hexagonal intermetallic Ni$_3$CuSn$_2$ (P6/mmm) | DFT (r2SCAN) | ΔH$_f$: 0.02 eV atom⁻¹
hexagonal CsY$_2$TlTe$_4$ (cesium yttrium thallium telluride) (P$\bar{6}$m2) | hybrid DFT (HSE06) | ΔH$_f$: -1.44 eV atom⁻¹
rhombohedral intermetallic La$_2$Ru$_3$Fe (R$\bar{3}$m) | SevenNet-l3i5 (machine-learned potential) | ΔH$_f$: -0.09 eV atom⁻¹
SrCaAuAs (F-43m) | DFT-PBEsol | ΔH$_f$: -0.94 eV atom⁻¹
tetragonal intermetallic Pd$_2$MgCu$_3$ (P4/mmm) | DFT (r2SCAN) | ΔH$_f$: -0.15 eV atom⁻¹
rhombohedral HgAl$_4$Sb$_4$S (R3m) | hybrid DFT (HSE06) | ΔH$_f$: -0.33 eV atom⁻¹
Sc2InGaN4 (P4mm) | hybrid DFT (HSE06) | ΔH$_f$: -0.98 eV atom⁻¹
rhombohedral Ba$_2$AgP (barium silver phosphide) (R$\bar{3}$m) | PET-MAD-S 1.6 (machine-learned potential) | ΔH$_f$: -0.80 eV atom⁻¹
trigonal SrPbCu$_2$P$_2$ (strontium lead copper phosphide) (P$\bar{3}$m1) | PET-OMat-S (machine-learned potential) | ΔH$_f$: -0.44 eV atom⁻¹
rhombohedral ScGaCO (R$\bar{3}$m) | DFT (r2SCAN) | ΔH$_f$: -1.60 eV atom⁻¹
tetragonal NaLi$_2$VO$_4$ (sodium lithium vanadium oxide) (I$\bar{4}$2m) | DFT (r2SCAN) | ΔH$_f$: -2.48 eV atom⁻¹
tetragonal ZrTi$_2$VGe$_2$ (zirconium titanium vanadium germanide) (P4mm) | rSCAN (remark: doubtful: it includes the strain energy of another functional's geometry) | ΔH$_f$: -0.54 eV atom⁻¹
trigonal TiZr$_3$Mo$_2$C$_3$ (titanium zirconium molybdenum carbide) (P3m1) | hybrid DFT (HSE06) (remark: doubtful: it includes the strain energy of another functional's geometry) | ΔH$_f$: -0.48 eV atom⁻¹
trigonal TiPb$_2$S$_3$Se$_3$ (P3m1) | rVV10 | ΔH$_f$: -0.41 eV atom⁻¹
orthorhombic intermetallic CaNiAg (Imma) | rev-vdW-DF2 (remark: doubtful: it includes the strain energy of another functional's geometry) | ΔH$_f$: -0.20 eV atom⁻¹
hexagonal intermetallic Au$_2$Sn$_3$In (P$\bar{6}$m2) | hybrid DFT (HSE06) (remark: doubtful: it relaxed to a cell whose proportions differ from the given one's by over 8%) | ΔH$_f$: 0.04 eV atom⁻¹